Simulation summary

With r2SCAN on HSE06 geometries, we obtain for the complex formed by a substitutional zirconium impurity at the aluminum site and a substitutional zirconium impurity at the aluminum site in 2H-aluminum nitride (charge +1, spin 1/2, about Cs symmetry, nucleus: N with 2 Al at 1.85 to 1.87 Å and 2 Zr at 2.06 to 2.07 Å, 2.06 Å from the atom with the most spin) a C<sub>Q</sub>(¹⁴N) of 0.83 MHz and a local spin population from Voronoi analysis of 0.067 electrons.